Computed values

## a-SiO<sub>2</sub> with 4.1 F/nm², etch step (*O)SiF3 + F(g) → *O• + SiF4(g) (F• breaking the last Si-O back bond, from the Si side; once the site has reacted with 2 HF), site with one Si atom initially bonded to three F (1.56, 1.57, 1.57 Å) and one O (1.60 Å), 1.45 nm² surface cell
r²SCAN+rVV10 results
remark: one patch of a glass that a learned potential made; one site of one small amorphous model; the surface is metastable, as it has a lower form
zero-point energy correction to the pre-reaction adsorption energy: 0.01 eV
ΔE<sub>ZPE</sub> for the reaction, from isolated reactants to isolated products: -0.01 eV

## Si(100)-(2×1), with one H on each dimer atom, etch step (*Si)2(*SiH)Si• + CCl4(g) → (*Si)2(*SiH)SiCl + CCl3(g) (the dangling bond taking Cl from CCl4), 1.18 nm² cell
r²SCAN+rVV10 results
ZPE correction to E<sub>ads</sub> (before reaction): 0.01 eV
ZPE(separated products) − ZPE(separated reactants): -0.01 eV